Simulation summary

## intermetallic LaY6In (#123)
r²SCAN results
bulk modulus B: 40 GPa

## Sc2TaN3 (scandium tantalum nitride) (#62)
r²SCAN results
absorptive part of the interband relative permittivity at 0.5 eV: 34
absorptive part of the interband relative permittivity at 0.75 eV: 33
absorptive part of the interband relative permittivity at 1 eV: 23
absorptive part of the interband relative permittivity at 1.25 eV: 9.7
absorptive part of the interband relative permittivity at 1.5 eV: 5.1
absorptive part of the interband relative permittivity at 2 eV: 2.1

## intermetallic Ca2MgPd5Ga2 (#127)
r²SCAN results
magnitude of CQ(Mg): 1.82 MHz
frequency of the uppermost Mg NQR line: 0.547 MHz
principal EFG component Vzz at the Ga site: -3.60 ×10²¹ V/m²
quadrupole asymmetry parameter for gallium: 0.18
magnitude of CQ(Ga): 14.9 MHz
frequency of the uppermost Ga NQR line: 7.49 MHz

## intermetallic Fe3Al13 (#161)
r²SCAN results
Re εr at 633 nm wavelength: 9.2
imaginary part of the dielectric function at 633 nm: 29

## Hf2AlGe4 (P-4m2)
r²SCAN results
average Bader volume per Hf atom: 14.7 Å³
average Bader volume per Al atom: 10.2 Å³
average Bader volume per Ge atom: 22.7 Å³

## intermetallic Zr3Ga3Al (#12)
r²SCAN results
elastic stiffness constant C44: 116 GPa
elastic stiffness constant C55: 66.3 GPa
elastic stiffness constant C66: 82.7 GPa
elastic stiffness constant C15: -1.8 GPa
elastic stiffness constant C25: -0.6 GPa
elastic stiffness constant C35: 0.8 GPa

## intermetallic Mg4Sn (#74)
r²SCAN results
volume: 23 Å^3/atom

## intermetallic Pd2PtAu (#123)
r²SCAN results
dNN(Pd–Pt): 2.77 Å
nearest-neighbour spacing d(Au–Au): 2.81 Å